r²SCAN run on Ca2SnN2 [P42/mbc, #135] finished: bulk modulus = 80 GPa
r²SCAN run on Pd5GeBi [P4/mmm] finished: bulk modulus = 146 GPa
r²SCAN run on Y3Zn4Al7 [C2/m, #12] finished: bulk modulus = 86 GPa
r²SCAN run on MnAl2Ge [Cmcm, #63] finished: bulk modulus = 100 GPa
r²SCAN run on Mg3MnNi2 [Fd-3m, #227] finished: bulk modulus = 76 GPa
r2SCAN+rVV10 run on Sc2Mg2Ni [I4/mmm, #139] finished: bulk modulus = 61 GPa
r2SCAN+rVV10 run on ordered HgTe0.8S0.2 [I-4, #82] finished: bulk modulus = 46 GPa
r2SCAN+rVV10 run on MnTiSe4 [P2/m, #10] finished: bulk modulus = 35 GPa
r²SCAN run on Y4HfN4 [I4/m, #87] finished: bulk modulus = 143 GPa
r2SCAN+rVV10 run on Sn23Ge8RuTe32 [Cm, #8] finished: bulk modulus = 37 GPa
r²SCAN run on Dy2SbSe [Pmmn, #59] finished: bulk modulus = 74 GPa
r2SCAN+U run on Li4MnW3O12 [P1, #1] finished: bulk modulus = 99 GPa
r²SCAN run on η-Mo3Ni3C finished: bulk modulus = 284 GPa
r2SCAN+rVV10 run on LaO(O2) [Cmcm] finished: bulk modulus = 105 GPa
r²SCAN run on TiW15Ru48 [Fmm2, #42] finished: bulk modulus = 329 GPa
r²SCAN run on ordered CuIn0.5Ga0.5Te2 [I-4, #82] finished: bulk modulus = 52 GPa
r²SCAN run on Li2MgIn [Fm-3m, #225] finished: bulk modulus = 33 GPa
r²SCAN run on CaGe3O4 [P-62c] finished: bulk modulus = 55 GPa
r2SCAN+rVV10 run on La4In2N [I4/mmm, #139] finished: bulk modulus = 56 GPa
r2SCAN+rVV10 run on Sc3SbN2 [P63/mmc, #194] finished: bulk modulus = 145 GPa
r²SCAN run on K3I2Br [P-3m1, #164] finished: bulk modulus = 13 GPa
r2SCAN+rVV10 run on AgIn24As7Se24 [P1, #1] finished: bulk modulus = 33 GPa
r2SCAN+rVV10 run on Sn2Ge4Te7 [R-3m] finished: bulk modulus = 36 GPa
r²SCAN run on Gd2NBr3 [P-1, #2] finished: bulk modulus = 26 GPa